Compound  System  Method  Remark  Change in zero-point energy on going from the free reactants to the singlet transition state [kJ/mol]
gas-phase reaction HfCp2Cl2 + cyclo[CH2SiH2CH2SiH2] → Hf(CH2SiH2CH2SiH2Cl)Cp2Cl  second reactant: a molecular model of a carbosilane ring of two Si; surface modeled: a low-k organosilicate  ωB97X-D3(BJ)  another of the model's groups binds in the highest saddle, which may lie too low  6.5